DFT (PBE) gives Li7TlSe2 (lithium thallium selenide) (I4/mmm) an atomic volume of 18.4 Å3/atom.
r2SCAN meta-GGA gives layered perovskite BaLa4Ti4O15 an atomic volume of 12.4 Å3/atom.
r2SCAN meta-GGA gives NaH3F4 (R32) an atomic volume of 11.0 Å3/atom.
r2SCAN meta-GGA predicts that Li2LaP2 (I4/mmm) has an atomic volume of 18.0 Å3/atom.